decomposition SiFI2* → SiI2* + F* over MnP-structured RhSi (011), Si termination, axes b < a < c / rev-vdW-DF2 (remark: this method missed its lab check; a lower path, on which other bonds change too, may exist) / reaction barrier measured from the adsorbed reactant: 0.55 eV
reaction Ir(cyclo[CCH2CH2CHCHCH2CH2CH])* → Ir* + cyclo[CCH2CH2CHCHCH2CH2CH]* on Ir(111) precovered with 3.9 O per nm², in-plane cell area 1.03 nm² / RPBE//rev-vdW-DF2 (remark: the saddle has no imaginary mode on a rigid slab; the layer rearranges into a higher form than its reference, and a lower one may exist; the barrier may be too low, as DFT didn't follow the whole path; DFT didn't follow the whole path) / reaction barrier measured from the adsorbed reactant: 2.06 eV / reverse Ea relative to isolated adsorbed products: 1.10 eV / coverage-induced shift of the transition-state energy from its clean-surface value, both relative to the gas phase: 0.47 eV
bond scission of adsorbed CH3N(CH)NH that gives CH3N(CH)N* and H* on platinum (111) / r2SCAN+rVV10//rev-vdW-DF2 (remark: the same calculation in rev-vdW-DF2 missed its lab check) / reaction barrier measured from the adsorbed reactant: 0.97 eV
reaction Ta((CH3)3CN)(N(CH3)2)3* → Ta((CH3)3CN)(CH3NCH2)(N(CH3)2)2* + H* on Al-terminated Al3Ta(110) / RPBE//rev-vdW-DF2 (remark: the barrier may be too low, as DFT didn't follow the whole path; the reactant is unbound in this method, so this means little) / reaction barrier measured from the adsorbed reactant: 1.30 eV